DFT results

HfF4(100), reaction Hf* + 4 F* + 3 CH3SH(g) → Hf vacancy + HfF(SCH3)3(g) + 3 HF(g) at a top Hf atom (originally bonded to 6 F), 1.52 nm² cell by RPBE//r2SCAN+rVV10 (remark: r2SCAN+rVV10 missed its lab check on which materials etch) -> overall reaction energy per atom removed 3.77 eV
amorphous Al2O3 film surface carrying 7.2 fluorine atoms per nm², reaction Al* + 3 F* + SiCl4(g) → Al vacancy + AlF2Cl(g) + SiFCl3(g) at a top Al atom (originally bonded to 2 O and 2 F), 1.11 nm² surface cell by rev-vdW-DF2//r2SCAN+rVV10 (remark: r2SCAN+rVV10 missed its lab check on which materials etch; one patch of a glass that a learned potential made; the surface is metastable, as it has a lower form) -> overall reaction energy per atom removed 2.52 eV